First-principles data

compound; system; method; shortest F-W distance [Å]; Bader charge of the F solute [e]; expansion normal to the boundary, relative to the clean one [Å]
F at the Σ5 (310)[001] symmetric tilt grain boundary in bcc W; interstitial, 1.26 solute atoms per nm²; r²SCAN; 2.11; -0.83; 0.05